Calculations on orthorhombic HfTi2N (Cmmm, orthorhombic) with PET-OMAD-S (machine-learned potential) (remark: without LO-TO splitting) yield an ω_max(Γ) of 604 1/cm.